1. Ga₂MnV₃C₂ (P3m1, trigonal), neutral hydrogen interstitial, 32-atom supercell: r²SCAN density of states N(E) averaged over approximately E_F ± 0.4 eV 0.441 states/eV per atom, spin polarisation in the vicinity of the Fermi level -18.30 %, maximum local spin moment 2.706 μB
2. NbHf₅N₆ (R32, rhombohedral), tin atom occupying a hafnium lattice site (site 2 of 2), 20% Sn doping: r²SCAN lattice parameter a 5.528 Å, lattice constant c 16.52 Å, doped-site bond distance d_avg, averaged over the 6 nearest neighbours 2.477 Å, relative change in volume per atom 6.110 %
3. (311)-oriented USi₃ surface (Pm3̄m, cubic), 12.0 Å thick film: PET-MAD-S 1.6 (machine-learned potential) surface energy 1.79 J m-2
4. YZnAsO (R-3m), neutral Y vacancy, 32-atom cell, from the pure elements: PBEsol formation energy 6.42 eV